Calculated properties

[PET-OMat-S (machine-learned potential)] WSBr [F-43m, no. 216] (remark: without LO-TO splitting): maximum zone-center phonon frequency (no LO-TO splitting) = 430 1/cm
[PET-OMat-S (machine-learned potential)] ordered In₀.₅Al₀.₅As [P3m1, no. 156]: V/N = 26.5 Å³ per atom